Simulation summary

Formula, System, Theory, Remark, Mean Ru-H bond length between added atoms and substrate [Å]
hcp Ru(10-10) with an ordered adlayer of one H atom per primitive surface cell, "cut with its top layer 0.78 Å above the next, primitive surface cell", r2SCAN meta-GGA, the layer's order was imposed, 1.80